Nd2MgCu2 (P4/mbm)
functional: r2SCAN meta-GGA
ε2 at 0.5 eV excluding the intraband (Drude) term: 82
ε2 at 0.75 eV excluding the intraband (Drude) term: 61
ε2 at 1 eV excluding the intraband (Drude) term: 40
ε2 at 1.25 eV excluding the intraband (Drude) term: 28
ε2 at 1.5 eV excluding the intraband (Drude) term: 19
ε2 at 2 eV excluding the intraband (Drude) term: 14

trigonal LaB12H12 (P31c, trigonal)
functional: r2SCAN meta-GGA
B–H nearest-neighbor distance: 1.20 Å
La–H nearest-neighbor distance: 2.48 Å

cubic GaPuF6 (Fm-3m, cubic)
functional: r2SCAN+U
convex hull distance ΔE_hull: 89 meV atom⁻¹
density ρ: 4.86 g/cm^3

monoclinic LaBiZnFeO6 (Pc, monoclinic)
functional: r2SCAN+U
oxygen 2p occupation number per atom: 5.0
mean energy of the filled oxygen 2p states measured from the valence band edge: -3.03 eV

monoclinic Bi14O16(SeO4)5 (C2, monoclinic)
functional: r2SCAN meta-GGA
electron effective mass along [010]: 0.51 m_e
electron effective mass at 27° from c*: 1.3 m_e
conduction-band effective mass at 14° from [10−1]: 2.2 m_e

tetragonal NpOBr4 (I4/m, tetragonal)
functional: r2SCAN+rVV10
me*: 3.70 m_e

monoclinic C12H10Cl2HgN4O2 (P2/c, monoclinic)
functional: r2SCAN + SOC
SOC-induced valence-band spin splitting: 0.00 meV
k-linear spin-splitting coefficient of the valence band: 0.00 eV Å
conduction-electron spin splitting: 0.00 meV
conduction-band spin-splitting constant α: 0.00 eV Å

rhombohedral RbK2Ag3P2 (R-3m, rhombohedral)
functional: r2SCAN+rVV10
average Bader volume of Rb: 29.0 Å3
average Bader volume of K: 21.0 Å3
average Bader volume of Ag: 24.4 Å3
average Bader volume of P: 32.6 Å3

monoclinic InTeBr (P21/c, monoclinic)
functional: r2SCAN+rVV10
conduction-band effective mass at 3° from [101]: 0.45 m_e
electron effective mass along [010]: 0.48 m_e
conduction-band effective mass at 6° from [10−1]: 2.1 m_e

orthorhombic Mn3Ge (Pmmn, orthorhombic)
functional: r2SCAN meta-GGA
total magnetic moment per atom: 0.66 μB/atom
experiment: Mn3Ge (D0_22, I4/mmm): saturation moment per atom 0.23 μB (298 K, composition Mn3.4Ge)

tetragonal Ir2ZnGa (P4/mmm, tetragonal)
functional: r2SCAN meta-GGA
bulk modulus K: 243 GPa

TlHg2PdF8 (P-1)
functional: r2SCAN meta-GGA
volume: 16.1 Å³ per atom

rhombohedral Mg2ZrNi9 (R-3m, rhombohedral)
functional: r2SCAN meta-GGA
bulk modulus K: 165 GPa

orthorhombic Y2Cu4Zn5 (Immm, orthorhombic)
functional: r2SCAN meta-GGA
energy width ΔE of the hyperbolic window: 0.00 eV
avg. Im ε_inter for λ from 800 to 2500 nm: 50

Ca3Ga8 (Immm)
functional: r2SCAN meta-GGA
Ca-3d N(EF) per eV per Ca atom: 0.33
Ga-4s N(EF) per eV per Ga atom: 0.030
Ga-4p N(EF) per eV per Ga atom: 0.27

Mg3Au2Zn7 (R-3m)
functional: r2SCAN meta-GGA
NN Zn–Zn separation: 2.54 Å
Au–Zn nearest-neighbor distance: 2.68 Å
Mg–Au nearest-neighbor distance: 2.97 Å
Mg–Zn nearest-neighbor distance: 2.98 Å

monoclinic SrAlVO5 (C2/c, monoclinic)
functional: r2SCAN shifted to the HSE06 gap
refractive index extrapolated to infinite wavelength: 1.98
high-frequency dielectric constant: 3.90
optical constant n at 589 nm: 2.03
Δn(λ → ∞): 0.112
birefringence at 589 nm: 0.128
Abbe number Vd: 25

tetragonal La2Zn3InGa4 (P-4m2, tetragonal)
functional: r2SCAN meta-GGA
ε2 at 0.5 eV excluding the intraband (Drude) term: 43
ε2 at 0.75 eV excluding the intraband (Drude) term: 41
ε2 at 1 eV excluding the intraband (Drude) term: 36
ε2 at 1.25 eV excluding the intraband (Drude) term: 32
ε2 at 1.5 eV excluding the intraband (Drude) term: 27
ε2 at 2 eV excluding the intraband (Drude) term: 28

hexagonal RbPdH3 (P63/mmc, hexagonal)
functional: r2SCAN meta-GGA
reflectivity (450 nm): 39 %
reflectivity (550 nm): 39 %
reflectivity (633 nm): 39 %
reflectivity (650 nm): 38 %

Li3MnO2F2 (Cmmm)
functional: r2SCAN+U
me*: 2.70 m_e

Sc6SnP2S3 (C2/m)
functional: r2SCAN meta-GGA
unscreened free-electron (Drude) plasma energy: 3.60 eV
smallest principal value of unscreened ħω_p: 3.13 eV
lowest plasmon excitation energy: 18.03 eV
solar absorptance at zero transmittance: 56 %
fraction of daylight transmitted by a 10-nm-thick film: 41 %
energy width ΔE of the hyperbolic window: 0.00 eV

Cs2KBi2Br9 (P-3m1)
functional: r2SCAN+rVV10 shifted to the HSE06 gap
photon energy at which the direct absorption coefficient reaches 1 μm⁻¹: 3.20 eV
calculated absorption onset energy minus bandgap: 0.09 eV
photon energy at which the direct absorption coefficient reaches 10 μm⁻¹: 3.49 eV
optical absorption coefficient for vertical transitions at a wavelength of 589 nm: 0.00 per μm
ideal solar conversion efficiency of a 0.5 micron thick PV cell without phonon-assisted absorption: 2.7 %

tetragonal KNa2AsS4 (I-42m, tetragonal)
functional: r2SCAN+rVV10
convex hull distance ΔE_hull: 9 meV atom⁻¹
E_coh per atom: 3.28 eV per atom
density ρ: 2.36 g/cm^3

MFM-300(V(III)) (C16H8O10V2)
functional: r2SCAN+rVV10
oxygen 2p occupation number per atom: 4.7
mean energy of the filled oxygen 2p states measured from the valence band edge: -5.03 eV

tetragonal CaIrGe2Si (I4mm, tetragonal)
functional: r2SCAN meta-GGA
real dielectric function ε1(633 nm): -10
imaginary part of the dielectric function at 633 nm: 17

tetragonal Y3S4 (I4/mmm, tetragonal)
functional: r2SCAN meta-GGA
volume: 23.7 Å³ per atom

RhPt8Al2 (C2/m)
functional: r2SCAN meta-GGA
average Bader volume of Rh: 14.0 Å3
average Bader volume of Pt: 17.5 Å3
average Bader volume of Al: 4.6 Å3

AgAu6Ge (P4/mmm)
functional: r2SCAN meta-GGA
Ag-4d N(EF) per eV per Ag atom: 0.041
Au-5d N(EF) per eV per Au atom: 0.099
Ge-4s N(EF) per eV per Ge atom: 0.089
Ge-4p N(EF) per eV per Ge atom: 0.54

trigonal BaHfV2O8 (P-3m1, trigonal)
functional: r2SCAN meta-GGA
hole effective mass mh* in the (001) plane: 1.6 m_e

BiScWO6 (P-31c)
functional: GW (G0W0 from r2SCAN)
calculated lowest direct bandgap: 3.43 eV
quasiparticle residue at the top of the valence band: 0.77
Z(CBM): 0.79
calculated energy gap including spin-orbit interaction: 2.54 eV
calculated direct gap Eg,dir with spin-orbit coupling included: 3.03 eV

tetragonal BaSrTi2N4 (P4mm, tetragonal)
functional: r2SCAN meta-GGA
principal EFG component Vzz at the Ba site: 10.8 ×10²¹ V/m²
(Vxx − Vyy)/Vzz at the Ba site: 0.00
magnitude of e²qQ/h at the Ba site: 61.6 MHz
highest nuclear quadrupole resonance frequency of barium: 30.8 MHz
principal EFG component Vzz at the Sr site: 6.53 ×10²¹ V/m²
(Vxx − Vyy)/Vzz at the Sr site: 0.00

cubic Ca12Pd6Sn (Im-3, cubic)
functional: r2SCAN meta-GGA
NN Pd–Pd separation: 2.65 Å
Ca–Pd nearest-neighbor distance: 2.80 Å
Ca–Sn nearest-neighbor distance: 3.62 Å